Diffusion of interstitial Ti in Ta2AlC (tantalum aluminum carbide) (space group P6_3/mmc) was studied in r2SCAN meta-GGA, where its magnetic moment of Ti (in the lowest state) equals 0 μB, its relaxation volume (in the lowest state) equals 15.4 Å³, its shortest Ti-Al distance (in the lowest state) equals 2.79 Å and its shortest Ti-Ta distance (in the lowest state) equals 2.90 Å.